Relaxed structures from a DFT study of the reaction NMe2* → NMe* + CH3* (ligand's decomposition on a metal; following HNMe2 → NMe2* + H) on bare Co(0001)

They can include metastable forms and reference structures, such as a clean host or a free molecule. Learned potentials proposed many of the starting structures, and made any amorphous part.

A slab (C2Co64H6N, net moment 114.6 μB), relaxed in r2SCAN+rVV10 with the first 32 atoms held:
73
Lattice="9.8533 0 0 -4.9267 8.5332 0 0 0 22.5" pbc="T T F"
Co 0 1.422 6
Co 2.463 1.422 6
Co 4.927 1.422 6
Co 7.39 1.422 6
Co -1.232 3.556 6
Co 1.232 3.556 6
Co 3.695 3.556 6
Co 6.158 3.556 6
Co -2.463 5.689 6
Co 0 5.689 6
Co 2.463 5.689 6
Co 4.927 5.689 6
Co -3.695 7.822 6
Co -1.232 7.822 6
Co 1.232 7.822 6
Co 3.695 7.822 6
Co 1.232 0.711 8.001
Co 3.695 0.711 8.001
Co 6.158 0.711 8.001
Co 8.622 0.711 8.001
Co 0 2.844 8.001
Co 2.463 2.844 8.001
Co 4.927 2.844 8.001
Co 7.39 2.844 8.001
Co -1.232 4.978 8.001
Co 1.232 4.978 8.001
Co 3.695 4.978 8.001
Co 6.158 4.978 8.001
Co -2.463 7.111 8.001
Co 0 7.111 8.001
Co 2.463 7.111 8.001
Co 4.927 7.111 8.001
Co -1.238 3.556 10.047
Co 1.231 3.553 10.044
Co -2.462 5.697 10.047
Co 2.463 5.689 10.047
Co -0.004 1.419 10.079
Co 2.454 1.407 10.07
Co 4.92 1.42 10.058
Co 7.395 1.418 10.068
Co 3.695 3.556 10.052
Co 6.156 3.557 10.05
Co -0.006 5.695 10.062
Co 4.925 5.706 10.068
Co -3.691 7.826 10.095
Co -1.233 7.825 10.069
Co 1.221 7.828 10.051
Co 3.697 7.827 10.076
Co 1.196 0.732 12.036
Co 6.177 0.733 11.965
Co 8.623 0.698 12.046
Co 2.466 2.843 11.965
Co 4.924 2.85 11.979
Co 7.379 2.846 11.975
Co 0.007 2.89 11.963
Co -1.233 4.952 11.965
Co 1.238 4.976 11.971
Co 3.7 4.982 11.979
Co 6.149 4.982 11.966
Co 2.433 7.09 11.955
Co 3.691 0.755 12.058
Co -2.469 7.054 12.057
Co 0.046 7.096 12.059
Co 4.924 7.124 12.052
N -1.222 7.831 13.232
C 9.841 0.02 13.673
H 0.872 0.549 14.082
H 8.959 0.524 14.114
H 4.932 7.534 14.108
C -1.192 7.818 14.684
H -1.097 6.795 15.058
H -2.109 8.251 15.098
H -0.344 8.401 15.055

A slab (C2Co64H6N, net moment 115.6 μB), relaxed in r2SCAN+rVV10 with the first 32 atoms held:
73
Lattice="9.8533 0 0 -4.9267 8.5332 0 0 0 22.5" pbc="T T F"
Co 0 1.422 6
Co 2.463 1.422 6
Co 4.927 1.422 6
Co 7.39 1.422 6
Co -1.232 3.556 6
Co 1.232 3.556 6
Co 3.695 3.556 6
Co 6.158 3.556 6
Co -2.463 5.689 6
Co 0 5.689 6
Co 2.463 5.689 6
Co 4.927 5.689 6
Co -3.695 7.822 6
Co -1.232 7.822 6
Co 1.232 7.822 6
Co 3.695 7.822 6
Co 1.232 0.711 8.001
Co 3.695 0.711 8.001
Co 6.158 0.711 8.001
Co 8.622 0.711 8.001
Co 0 2.844 8.001
Co 2.463 2.844 8.001
Co 4.927 2.844 8.001
Co 7.39 2.844 8.001
Co -1.232 4.978 8.001
Co 1.232 4.978 8.001
Co 3.695 4.978 8.001
Co 6.158 4.978 8.001
Co -2.463 7.111 8.001
Co 0 7.111 8.001
Co 2.463 7.111 8.001
Co 4.927 7.111 8.001
Co -1.236 3.556 10.049
Co 1.228 3.561 10.037
Co 3.69 3.555 10.037
Co 4.923 5.689 10.038
Co 0.006 1.416 10.055
Co 2.46 1.411 10.096
Co 4.922 1.411 10.073
Co 7.377 1.421 10.064
Co 6.158 3.56 10.052
Co -2.469 5.706 10.058
Co -0.001 5.702 10.052
Co 2.462 5.698 10.067
Co -3.687 7.83 10.096
Co -1.234 7.826 10.12
Co 1.23 7.821 10.068
Co 3.683 7.818 10.051
Co 6.152 0.718 12.043
Co 8.642 0.728 11.957
Co -0.007 2.845 11.971
Co 4.926 2.842 11.966
Co 7.385 2.846 11.98
Co 2.466 2.873 11.963
Co 1.224 4.948 11.955
Co -1.238 4.983 11.965
Co 3.702 4.975 11.962
Co 6.16 4.982 11.973
Co 0.017 7.085 12.039
Co 2.473 7.111 12.035
Co 4.904 7.094 11.956
Co 1.204 0.717 12.13
Co 3.679 0.746 12.112
Co -2.463 7.092 12.133
N -2.465 8.53 13.336
C 1.253 7.802 13.671
H 6.165 0.293 14.093
H 0.382 7.275 14.106
H 2.146 7.31 14.101
C 2.449 0.023 14.787
H 2.556 1.047 15.155
H -1.658 7.957 15.195
H -3.417 8.147 15.17

A slab (C2Co64H6N, net moment 114.4 μB), relaxed in r2SCAN+rVV10 with the first 32 atoms held:
73
Lattice="9.8533 0 0 -4.9267 8.5332 0 0 0 22.5" pbc="T T F"
Co 0 1.422 6
Co 2.463 1.422 6
Co 4.927 1.422 6
Co 7.39 1.422 6
Co -1.232 3.556 6
Co 1.232 3.556 6
Co 3.695 3.556 6
Co 6.158 3.556 6
Co -2.463 5.689 6
Co 0 5.689 6
Co 2.463 5.689 6
Co 4.927 5.689 6
Co -3.695 7.822 6
Co -1.232 7.822 6
Co 1.232 7.822 6
Co 3.695 7.822 6
Co 1.232 0.711 8.001
Co 3.695 0.711 8.001
Co 6.158 0.711 8.001
Co 8.622 0.711 8.001
Co 0 2.844 8.001
Co 2.463 2.844 8.001
Co 4.927 2.844 8.001
Co 7.39 2.844 8.001
Co -1.232 4.978 8.001
Co 1.232 4.978 8.001
Co 3.695 4.978 8.001
Co 6.158 4.978 8.001
Co -2.463 7.111 8.001
Co 0 7.111 8.001
Co 2.463 7.111 8.001
Co 4.927 7.111 8.001
Co 2.456 5.694 10.043
Co 4.927 5.693 10.043
Co -3.693 7.83 10.04
Co 1.222 7.83 10.041
Co -0.002 1.43 10.051
Co 2.47 1.42 10.098
Co 4.912 1.42 10.099
Co 7.384 1.429 10.052
Co -1.236 3.564 10.054
Co 1.238 3.551 10.061
Co 3.691 3.553 10.088
Co 6.145 3.551 10.06
Co -2.461 5.701 10.057
Co -0.01 5.702 10.058
Co -1.235 7.841 10.091
Co 3.691 7.832 10.051
Co 1.184 0.702 11.961
Co 6.201 0.704 11.963
Co 8.619 0.713 11.977
Co 0.011 2.857 11.974
Co 7.373 2.857 11.975
Co -1.235 4.954 11.973
Co 1.23 4.979 11.959
Co 3.693 5.03 11.958
Co 6.154 4.979 11.96
Co -2.513 7.1 12.045
Co 0.045 7.098 12.048
Co 2.461 7.115 11.965
Co 4.923 7.116 11.966
Co 2.468 2.845 12.053
Co 4.915 2.847 12.054
Co 3.694 0.749 12.177
N -1.238 7.677 13.254
C 3.692 2.356 13.735
H 2.806 2.929 14.079
H 4.571 2.934 14.086
H 3.691 1.424 14.305
C -1.246 7.534 14.699
H -1.262 6.478 14.98
H -2.131 8.012 15.133
H -0.349 7.985 15.137

A slab (C2Co64H6N, net moment 114.5 μB), relaxed in r2SCAN+rVV10 with the first 32 atoms held:
73
Lattice="9.8533 0 0 -4.9267 8.5332 0 0 0 22.5" pbc="T T F"
Co 0 1.422 6
Co 2.463 1.422 6
Co 4.927 1.422 6
Co 7.39 1.422 6
Co -1.232 3.556 6
Co 1.232 3.556 6
Co 3.695 3.556 6
Co 6.158 3.556 6
Co -2.463 5.689 6
Co 0 5.689 6
Co 2.463 5.689 6
Co 4.927 5.689 6
Co -3.695 7.822 6
Co -1.232 7.822 6
Co 1.232 7.822 6
Co 3.695 7.822 6
Co 1.232 0.711 8.001
Co 3.695 0.711 8.001
Co 6.158 0.711 8.001
Co 8.622 0.711 8.001
Co 0 2.844 8.001
Co 2.463 2.844 8.001
Co 4.927 2.844 8.001
Co 7.39 2.844 8.001
Co -1.232 4.978 8.001
Co 1.232 4.978 8.001
Co 3.695 4.978 8.001
Co 6.158 4.978 8.001
Co -2.463 7.111 8.001
Co 0 7.111 8.001
Co 2.463 7.111 8.001
Co 4.927 7.111 8.001
Co 2.458 1.417 10.04
Co 3.691 3.553 10.043
Co -0.011 5.694 10.041
Co 2.455 5.693 10.043
Co -0.007 1.421 10.051
Co 4.917 1.414 10.057
Co 7.381 1.422 10.055
Co -1.241 3.558 10.051
Co 1.221 3.554 10.051
Co 6.155 3.57 10.061
Co -2.469 5.703 10.1
Co 4.927 5.693 10.088
Co -3.689 7.818 10.099
Co -1.25 7.815 10.092
Co 1.216 7.825 10.058
Co 3.702 7.819 10.061
Co 6.178 0.727 11.974
Co 8.616 0.696 11.974
Co 1.216 0.757 11.961
Co 3.681 0.762 12.046
Co -0.003 2.846 11.978
Co 2.458 2.845 11.966
Co 4.925 2.847 11.961
Co 7.371 2.853 11.975
Co -1.203 4.947 11.963
Co 1.227 4.977 11.966
Co 3.649 4.953 11.957
Co 0.034 7.079 12.048
Co 2.462 7.112 11.959
Co 6.15 4.987 12.055
Co 4.928 7.105 12.054
Co -2.496 7.094 12.176
N -1.108 7.9 13.254
C 5.962 6.29 13.738
H 5.901 5.241 14.094
H 5.023 6.772 14.084
H -3.082 6.759 14.302
C -0.988 7.978 14.699
H -0.073 8.506 14.981
H -0.946 6.974 15.137
H -1.837 8.518 15.131
